* Ba3SrPt3 (R-3, no. 148): hybrid DFT (HSE06) density of states within about 0.4 eV of the Fermi level 0.426 states/eV per atom